DFT results

a 4-atom Zn cluster on bare θ-TaN(0001), ending in Ta, lowest flat-lying form | PBEsol | minimum intra-cluster Zn-Zn bond length 2.82 Å | shortest distance to a surface Ta atom 2.54 Å | Σq_Bader over the cluster atoms -0.82 e | net Hirshfeld spin moment of the cluster 0.0 μ_B | cluster–support adhesion energy, E_adh (gas-phase cluster fixed in the adsorbed geometry as reference, positive for binding) 7.78 eV